{"formula": "SrCaMgBi2 intermetallic", "sg": "Cmc2_1, orthorhombic", "xc": "r2SCAN+rVV10", "density [g cm⁻³]": 5.81, "ΔE vs. competing phases [meV/atom]": -30, "E_coh per atom [eV per atom]": 3.18}